DFT results

With r2SCAN+rVV10, we obtain for one H2 molecule in amorphous SiO2 (low density) (at the top of the barrier for crossing a ring of 9 Si and 9 O at one periodic cell's bottleneck, centred 2.68 Å from the nearest atom of the undisturbed structure, closest gas–glass contact H–O 2.52 Å) (remark: the glass is a bond-switching model; one of the path's saddles is unconfirmed, so the barrier may be too low) a Bader charge of the molecule of 0.00 e, a bond length in the molecule of 0.744 Å, a largest displacement of an atom of the glass of 0.06 Å and a strain energy of the glass of 0.01 eV.
Calculations on one CH4 molecule in organosilicate glass (SiCOH) with 25% of the bridging O atoms replaced by CH2 (Si32C16O48H32 supercell) (most stable site in a single supercell, center 3.17 Å from the nearest unperturbed host atom, shortest guest–host distance d(H–H) = 2.69 Å, static) with r2SCAN+rVV10 (remark: the glass is a bond-switching model) yield a Bader charge of the molecule of 0.00 e, a longest bond length in the molecule of 1.093 Å, a largest displacement of an atom of the glass of 0.05 Å and a strain energy of the glass of 0.00 eV.
With r2SCAN+rVV10, we obtain for one CH4 molecule in amorphous C96H54 (a-C:H, [H] = 36 at.%) (most stable site in a single supercell, center 2.8 Å from the nearest unperturbed host atom, shortest guest–host distance d(H–H) = 2.33 Å, static) (remark: the glass is a bond-switching model) a Bader charge of the molecule of -0.02 e, a longest bond length in the molecule of 1.095 Å, a largest displacement of an atom of the glass of 0.01 Å and a strain energy of the glass of 0.00 eV.
Calculations on one triplet O2 molecule in porous low-k organosilicate glass (SiCOH) with two methyl groups per three Si atoms (simulated as Si27C18O45H54) (most stable site in a single supercell, center 2.89 Å from the nearest unperturbed host atom, shortest guest–host distance d(O–H) = 2.77 Å, static) with r2SCAN+rVV10 (remark: the glass is a bond-switching model; the search can miss sites where the gas takes an electron or reacts) yield a Bader charge of the molecule of -0.01 e, a share of the free molecule's spin that stays on it of 1, a bond length in the molecule of 1.225 Å, a largest displacement of an atom of the glass of 0.08 Å and a strain energy of the glass of 0.00 eV.
Calculations on one CH4 molecule in hydrogenated amorphous silicon carbonitride (SiCN:H) with 39% H (modelled as Si36N22C28H54) (at one cell's bottleneck, in a ring of 13 Si, 10 C and 3 N atoms, centred 1.67 Å from the nearest atom of the undisturbed glass, closest contact H to H 1.75 Å, at the transition state) with r2SCAN+rVV10 (remark: the glass is a bond-switching model) yield a Bader charge of the molecule of -0.01 e, a longest bond length in the molecule of 1.090 Å, a largest displacement of an atom of the glass of 1.29 Å and a strain energy of the glass of 0.48 eV.
Calculations on one Cl2 molecule in phosphorus-doped oxide (PSG) with 1 P per 8 Si (Si32P4O74 cell) (transition state at the bottleneck of one cell, in a ring of 8 Si, 1 P and 9 O atoms, centered 2.17 Å from the nearest atom of the unperturbed glass, shortest contact Cl–O 2.72 Å) with r2SCAN+rVV10 (remark: the glass is a bond-switching model) yield a Bader charge of the molecule of 0.00 e, a bond length in the molecule of 1.976 Å, a largest displacement of an atom of the glass of 1.14 Å and a strain energy of the glass of 0.95 eV.
Calculations on one NO molecule in a-SiN:H with 20 at.% H (Si44N62H26 model) (most stable site in a single supercell, center 2.8 Å from the nearest unperturbed host atom, shortest guest–host distance d(N–H) = 2.39 Å, static) with r2SCAN+rVV10 (remark: the glass is a bond-switching model; the search can miss sites where the gas takes an electron or reacts) yield a Bader charge of the molecule of -0.06 e, a share of the free molecule's spin that stays on it of 0.97, a bond length in the molecule of 1.169 Å, a largest displacement of an atom of the glass of 0.07 Å and a strain energy of the glass of 0.01 eV.
With r2SCAN+rVV10, we obtain for one NO molecule in hydrogenated amorphous silicon carbide (SiC:H) with 42% H (modelled as Si40C44H60) (at one cell's lowest site, centred 2.18 Å from the nearest atom of the undisturbed glass, closest contact O to H 1.96 Å, at rest) (remark: the glass is a bond-switching model; the search can miss sites where the gas takes an electron or reacts) a Bader charge of the molecule of -0.14 e, a share of the free molecule's spin that stays on it of 0.96, a bond length in the molecule of 1.174 Å, a largest displacement of an atom of the glass of 0.16 Å and a strain energy of the glass of 0.07 eV.
With r2SCAN+rVV10, we obtain for one N2 molecule in Si30C10O55H30 supercell representing OSG (SiCOH) with 1 terminal methyl per 3 Si (at the top of the barrier in one periodic cell's bottleneck, closest contact 2.47 Å between N of the gas and H of the glass, opening centred 1.34 Å from the nearest atom of the undisturbed structure) (remark: the glass is a bond-switching model) a Bader charge of the molecule of -0.02 e, a bond length in the molecule of 1.112 Å, a largest displacement of an atom of the glass of 1.35 Å and a strain energy of the glass of 0.54 eV.
Calculations on one triplet O2 molecule in borophosphosilicate glass with three B and two P to 14 Si (modelled as Si28B6P4O75) (at one cell's lowest site, centred 2.84 Å from the nearest atom of the undisturbed glass, closest contact O to O 2.87 Å, at rest) with r2SCAN+rVV10 (remark: the glass is a bond-switching model; the search can miss sites where the gas takes an electron or reacts) yield a Bader charge of the molecule of -0.02 e, a share of the free molecule's spin that stays on it of 0.99, a bond length in the molecule of 1.224 Å, a largest displacement of an atom of the glass of 1.07 Å, a strain energy of the glass of 0.04 eV and a strain energy that stays once the gas is removed of 0.04 eV.
With r2SCAN+rVV10, we obtain for one HF molecule in hydrogenated amorphous silicon carbonitride (SiCN:H) with 21% H (modelled as Si46N32C26H28) (at one cell's lowest site, centred 2.47 Å from the nearest atom of the undisturbed glass, closest contact H to N 1.53 Å, at rest) (remark: the glass is a bond-switching model; for the intact gas, which may also react with the glass) a Bader charge of the molecule of -0.12 e, a bond length in the molecule of 1.009 Å, a largest displacement of an atom of the glass of 0.05 Å and a strain energy of the glass of 0.10 eV.
Calculations on one triplet O2 molecule in amorphous SiOCN with 11 at.% H (Si40O40N18C10H14 model) (at one cell's bottleneck, in a ring of 7 Si, 2 N and 5 O atoms, centred 1.73 Å from the nearest atom of the undisturbed glass, closest contact O to O 2.37 Å, at the transition state) with r2SCAN+rVV10 (remark: the glass is a bond-switching model; the search can miss sites where the gas takes an electron or reacts) yield a Bader charge of the molecule of -0.05 e, a share of the free molecule's spin that stays on it of 0.97, a bond length in the molecule of 1.226 Å, a largest displacement of an atom of the glass of 1.41 Å and a strain energy of the glass of 0.76 eV.